Simulation summary

formula & system & functional & Bader charge of Hf (average) [e] & Bader charge of O (average) [e] & Bader charge of N (average) [e] & Bader charge of H (average) [e] \\
\hline
Pca21 HfO$_2$ with N replacing 1.56% of the anions and H replacing 1.56% of the anions & fully relaxed Hf$_{32}$O$_{62}$NH supercell & r2SCAN+rVV10 & 2.72 & -1.37 & -1.75 & -0.65 \\